Simulation summary

Task: estimate the scalar-relativistic PBE0 result for an isolated neutral As–Sb atom pair (state: lowest found, energy reference: free atoms) (remark: not checked against measurements).
Answer: potential energy of interaction with the atoms 1.3 Å apart 50.40 eV, potential energy of interaction with the atoms 1.4 Å apart 32.38 eV, potential energy of interaction with the atoms 1.5 Å apart 20.16 eV, potential energy of interaction with the atoms 1.6 Å apart 11.78 eV, potential energy of interaction with the atoms 1.8 Å apart 2.249 eV and potential energy of interaction with the atoms 2 Å apart -1.770 eV